Calculated properties

- IrFeTi2 [#225], neutral O at an interstitial site (O_i), 32-atom cell, from the pure elements: DFT-PBEsol defect formation energy -2.5 eV
- WNb2HfN4 [#187]: DFT-HSE06 density of states within about 0.4 eV of the Fermi level 0.290 states/eV per atom
- In2Zn2MgO6 [#8]: DFT-PBEsol mean electron mass 0.17 electron masses
- MoTa2Ge2Si4 [#5], neutral Si vacancy (V_Si) (next to 2 Ge, 3 Mo, 3 Si and 2 Ta), 27-atom cell: rev-vdW-DF2 density of states within about 0.4 eV of the Fermi level 0.343 states/eV per atom
- InAg2Au6 [#12], (010) facet, 4.2 Å film: DFT-r2SCAN (remark: doubtful) density of states within about 0.2 eV of the Fermi level 0.295 states/eV per atom
- SrSc2In3 [P4/mmm], neutral Sc vacancy, 24-atom cell: DFT-r2SCAN mean outward shift of the defect site's first shell of neighbours -0.092 Å, largest shift of a host atom 0.424 Å
- AlMnSi [#107]: DFT-PBEsol (remark: doubtful) mean electronic relative permittivity 21.64, long-wavelength refractive index (mean over directions) 4.652
- Pb8S5Se3 [Pmm2], neutral H interstitial, 32-atom cell, from the pure elements: PET-OMat-S (machine-learned potential) defect formation energy 0.8 eV
- InCuPd6 [#123], Zn at the Pd position (Zn_Pd) (next to 2 Cu, 2 In and 8 Pd), 1 in 24: DFT-PBEsol substitution energy -0.9 eV
- ordered TlOCl0.5Br0.5 [#25]: HSE06+D3 lattice constant a 3.728 Å, lattice constant b 4.148 Å, lattice constant c 8.644 Å
- Sc2Hf3NbN6 [C2/m], P substituting for N (site 1 of 2), 1 in 18: HSE12s density of states within about 0.4 eV of the Fermi level 0.222 states/eV per atom
- RhPt4, (110) film, about 9 Å thick ({210} on the underlying cubic axes): DFT-HSE06 density of states within about 0.2 eV of the Fermi level 0.692 states/eV per atom
- InScTe3 [#36]: DFT-HSE06 theoretical smallest direct gap 1.264 eV, hole mass (harmonic mean over directions) 0.380 m_e
- Al2In5P5Sb2 [#160]: DFT-HSE06 (remark: doubtful: it includes the strain energy of another functional's geometry) energy of formation -0.3 eV per atom
- BiTaTi2 [#123], (110) facet, 4.9 Å film: DFT-r2SCAN work function 4.2 eV
- Al2Ga3ScN6 [#115], neutral Al vacancy (V_Al), 48-atom cell: DFT-r2SCAN mean outward shift of the defect site's first shell of neighbours 0.522 Å, largest shift of a host atom 0.824 Å
- Ni4ZrTi2Si4 [#71]: DFT-PBEsol energy of formation -0.9 eV per atom
- TlNa4I5 [#71], (001) facet, 11.5 Å film: HSEsol theoretical band gap 3.6 eV
- Cu2CdSnTe4 [I-42m], Mn substituting for Cd, 1 in 4: DFT-PBEsol substitution energy 0.9 eV
- Mo3Rb2As3 [#187], Cs at the Rb position (Cs_Rb) (site 1 of 2), 1 in 8: DFT-HSE06 density of states within about 0.4 eV of the Fermi level 0.308 states/eV per atom
- AlIn2F6 [#12], (010) facet, 10.8 Å film: SevenNet-l3i5 (machine-learned potential) surface energy 0.1 J/m²
- Ag4NiSc5, (110) surface slab, about 9 Å thick (on the ordered crystal's own axes), with Cd for the outermost Ag: DFT-PBEsol work function 3.8 eV
- Ca8Sr4Ba [#12], (110) facet, 10.3 Å film: optB88-vdW density of states within about 0.2 eV of the Fermi level 1.455 states/eV per atom
- Cu5AgP [#123]: DFT-r2SCAN density of states within about 0.4 eV of the Fermi level 0.321 states/eV per atom